{"compound": "Ga7AlAs8", "space_group": "F-43m", "system": "strontium at the aluminum position (Sr_Al), atomically ordered alloy", "method": "r2SCAN", "distance from the Sr atom to its nearest neighbour, As (charge 0) [Å]": 2.80, "displacement of the Sr atom from the lattice site (charge 0) [Å]": 0.84, "distance from the Sr atom to its nearest neighbour, As (charge -1) [Å]": 2.85, "displacement of the Sr atom from the lattice site (charge -1) [Å]": 0.84}